Compound	Symmetry	Case	Theory	Enthalpy of dissolution per Au atom [eV]	Au solution enthalpy at saturation [eV]	ΔV per Au atom [Å3]
orthorhombic Ir2Fe	#71	single gold impurity atom	r2SCAN	0.83	0.83	3.6
MgZr2N	R-3m	dilute Au solute	r2SCAN	-0.94	0.79	-7.5
Ti8CN4	P-4m2	dilute Au solute	r2SCAN	2.15	3.09	4.6
tetragonal ordered Sn0.25Ge0.75	#115	single gold impurity atom	r2SCAN	0.71	0.99	1.7
rhombohedral NiCoSi4	#166	single gold impurity atom	r2SCAN	1.14	1.16	11.6